DFT results

Q: What does HSE give for ordered Cs0.5K1.5AgBi [Pm, no. 6] (remark: doubtful: it includes the strain energy of another functional's geometry)?
A: The energy of mixing from K2AgBi and Cs2AgBi in the Cmcm structure is 9.257 meV/atom.